DFT results

hexagonal BaBr2 (P-62m, No. 189) | HSE06 hybrid DFT | computed minimum direct band gap: 4.92 eV | computed band gap including spin-orbit coupling: 4.72 eV | computed min. direct gap (incl. SOC): 4.72 eV
K2Pd3PtSe6 (R-3m, No. 166) | HSE06 hybrid DFT | computed minimum direct band gap: 1.71 eV | computed band gap including spin-orbit coupling: 1.59 eV | computed min. direct gap (incl. SOC): 1.59 eV
PdInTaO6 (P42nm, No. 102) | HSE06 hybrid DFT | computed minimum direct band gap: 2.61 eV | computed band gap including spin-orbit coupling: 2.48 eV | computed min. direct gap (incl. SOC): 2.63 eV
CsMgCoH6 (P312, No. 149) | HSE06 hybrid DFT | computed minimum direct band gap: 4.23 eV | computed band gap including spin-orbit coupling: 4.12 eV
Rb2HoTmSe4 (P2/m, No. 10) | HSE06 hybrid DFT (remark: 4f levels left out) | computed minimum direct band gap: 2.73 eV
MnCr2TaO8 (Cmmm, No. 65) | HSE06 hybrid DFT | computed minimum direct band gap: 1.02 eV | computed band gap including spin-orbit coupling: 1.02 eV
GdMoO4 (I41/amd, No. 141) | HSE06 hybrid DFT | computed minimum direct band gap: 1.49 eV
K4RhO4 (C2/m) | HSE06 hybrid DFT | computed minimum direct band gap: 2.58 eV
Cs2SiH4F2 (C2/m) | HSE06 hybrid DFT | computed minimum direct band gap: 4.49 eV | computed band gap including spin-orbit coupling: 4.45 eV
LaYF6 (P42/m, No. 84) | r2SCAN meta-GGA | computed minimum direct band gap: 7.08 eV
Ce2HfNbN5 (Cmc21, No. 36) | HSE06 hybrid DFT | computed minimum direct band gap: 0.68 eV
AuTeCl8 (P-1) | r2SCAN+rVV10 | computed minimum direct band gap: 1.65 eV | computed band gap including spin-orbit coupling: 1.67 eV
NaTlTcF6 (P-31c, No. 163) | HSE06 hybrid DFT | computed minimum direct band gap: 4.32 eV
K2HfGe2O7 (C2/c) | HSE06 hybrid DFT | computed minimum direct band gap: 5.91 eV | computed band gap including spin-orbit coupling: 5.87 eV | computed min. direct gap (incl. SOC): 5.91 eV
KPtTeO6 (P312) | HSE06 hybrid DFT | computed minimum direct band gap: 1.15 eV
CsSrNbS4 (P21/m) | r2SCAN+rVV10 | computed minimum direct band gap: 2.54 eV